Simulation summary

Ge dangling bond back-bonded to three Ge atoms near the SiO2/Ge(001) interface, 0.7 Å into the Ge from interface 1, total charge 0, reaction: Ge• + NH3 → Ge-NH2 + H by r2SCAN+rVV10 (remark: one path at one site in one model; the released atom ends up bonded, not free; the bonds that change differ from those named; not checked against measurements) -> energy of the transition state relative to the neutral dangling bond alone and NH3 in the gas 1.38 eV
an In dangling bond (backed by two P and one O) near the interface of Al2O3 on In-terminated InP(001), 0.4 Å into the InP from interface 2, the lower cation-terminated (001) face of InP against Al2O3, total charge 0, reaction: In• + NH3 → In-NH2 + H by HSE06 (remark: one path at one site in one model; the released atom ends up bonded, not free; not checked against measurements) -> energy of the transition state relative to the neutral dangling bond alone and NH3 in the gas 1.64 eV, energy of the final state relative to the neutral dangling bond alone and NH3 in the gas 0.80 eV